Calculated properties

| Compound | Space group | Case | Method | Remark | Result |
|---|---|---|---|---|---|
| 4H-silicon carbide | P63mc | interstitial oxygen atom adjacent to a substitutional phosphorus impurity at the silicon site, 4H polytype, charge +1, C1 symmetry, local vibrational mode: the highest of 3 found about its light atoms, an asymmetric C-O-Si stretch | r2SCAN meta-GGA | the defect has a further local mode, which wasn't calculated | harmonic wavenumber 1276 cm-1; harmonic wavenumber (¹⁸O in place of ¹⁶O at the defect's O) 1234 cm-1; harmonic wavenumber (¹³C in place of ¹²C at a C 1.40 Å from the defect's O) 1260 cm-1 |
| SiH3Cl* dissociation to SiH2Cl* + H* over Si-terminated HfSi(210) (lattice constants b < c < a) | - | - | rev-vdW-DF2 | it probably has a faster way to split | Si-H distance in the transition state (breaking bond) 2.04 Å; magnitude of the transition state's imaginary frequency (rigid slab) 448 cm-1; net Bader charge on the adsorbate in the transition state -0.91 e; zero-point correction to the forward barrier -0.08 eV |